triclinic In5AlAs6 (P-1, No. 2), neutral interstitial Al (Al_i), 36 atoms per supercell, pure elements as reference
functional: rMS-RPBEl
remark: doubtful: it includes the strain energy of another functional's geometry
formation energy: -0.27 eV

Cu2ZnSiSe4 (Pmn21), Ge substituting for Zn, 1 in 4
functional: r2SCAN+rVV10
remark: doubtful: it includes the strain energy of another functional's geometry
substitution energy: 1.97 eV

Hf3Ti2In3 (P63/mcm), (10-10) surface, 14.2 Å film
functional: PBEsol
surface energy σ: 1.75 J/m²

hexagonal InSn (P-6m2, No. 187), Cd substitutional on In (Cd_In), 1 in every 18 substituted
functional: HSE06
substitution energy: 0.13 eV

MgZnS2 (P3m1), (11-20) surface, 9.7 Å film
functional: PBEsol
electron affinity χ: 3.33 eV

NbW3 (Immm)
functional: OFR2
V/N: 16.1 Å^3/atom

tetragonal Zr4FeNi (I422, No. 97)
functional: r2SCAN
DOS near EF (about ±0.4 eV): 1.032 states/eV per atom

monoclinic Hf5ZrN4O6 (Cm, No. 8), neutral vacancy on the N sublattice (V_N) (site 1 of 4), 32 atoms per supercell, pure elements as reference
functional: PBEsol
formation energy: 4.57 eV

tetragonal Ta4CoP (P4/mcc, No. 124), Te substitutional on P (Te_P), 1 in every 4 substituted
functional: BEEF-vdW
substitution energy: 3.70 eV

trigonal Zr3S2Se4 (P3m1, No. 156), Br substitutional on Se (Br_Se) (site 4 of 4), 1 in every 16 substituted
functional: r2SCAN+rVV10
substitution energy: -0.27 eV

(100) tetragonal NpPd2Si2 surface (I4/mmm, No. 139), 4.0 Å thick film
functional: PBEsol+SOC
remark: not the ground state
DOS near EF (about ±0.2 eV): 1.469 states/eV per atom
maximum local spin moment: 3.495 μB
max. abs. orbital moment on a single atom: 3.878 μB

KCeSe4 (P4/nbm), (100) surface, 12.5 Å film
functional: EV93
net spin moment: 0.17 Bohr magnetons per atom

orthorhombic plutonium monosilicide (PuSi) (Pnma, No. 62), (001) facet, 8.4 Å thick film
functional: PBEsol
DOS near EF (about ±0.2 eV): 3.276 states/eV per atom
spin polarization near EF: 85.69 %

CaMg2S3 (Immm)
functional: PBEsol
remark: without LO-TO splitting
highest Γ-point phonon frequency: 326 1/cm

La2ZnIrO6 (P21/c), (010) surface, 11.5 Å film
functional: HSE12s
calculated VBM–CBM gap: 1.85 eV

orthorhombic TiNbWCo9 (Amm2, No. 38), Al substitutional on Co (Al_Co) (next to 8 Co, 2 Nb and 2 W), 1 in every 18 substituted
functional: LDA
DOS near EF (about ±0.4 eV): 0.962 states/eV per atom